## Hg3AsCl3 [Pm, #6]
DD-RSH-CAM results
calculated direct gap E_g,dir: 1.729 eV

## CsICl6 [R-3, #148], biaxially strained by -1.5% in the (0001) plane
DFT-HSE06 results
calculated direct gap E_g,dir: 3.398 eV
median optical transition energy: 5.854 eV
ΔE vs. the undeformed cell: 0.835 meV atom⁻¹
mean in-plane stress (negative in compression): -0.160 GPa

## AuCl3 (gold(III) chloride) [P2_1/c, #14], P = 1 GPa
B1WC results
calculated direct gap E_g,dir: 2.431 eV

## HfSiO4 (hafnium silicate) [P-4m2, #115]
GW (G0W0@PBE) results
calculated direct gap E_g,dir: 4.260 eV

## SnPb2CdTe3S [Pm, #6]
Hartree-Fock results
remark: doubtful: the step to a band edge, which was taken from another method's bands, may not hold here
calculated direct gap E_g,dir: 4.892 eV

## SnGa2Sc2O8 [C2/m, #12]
GW (G0W0@r2SCAN) results
calculated direct gap E_g,dir: 5.350 eV

## In2Ba3O6 [I4/mmm, #139], biaxially strained by -1.6% in the (001) plane
SCAN0 results
calculated direct gap E_g,dir: 3.945 eV
median optical transition energy: 10.65 eV

## SnCl3Br [Pmn21]
rev-vdW-DF2 results
calculated direct gap E_g,dir: 2.653 eV

## HgPb2S2Cl2 [C2/m, #12]
DFT-HSE06 results
calculated direct gap E_g,dir: 3.274 eV

## WO2F2 (tungsten difluoride dioxide) [Cmcm, #63]
DFT-HSE06 results
calculated direct gap E_g,dir: 5.243 eV

## C2H18ZnN2O12S2 [P-1], at 1 GPa
rVV10 results
calculated direct gap E_g,dir: 5.051 eV

## BiGaS [C2/m, #12]
HSE06+D3(BJ) results
calculated direct gap E_g,dir: 0.663 eV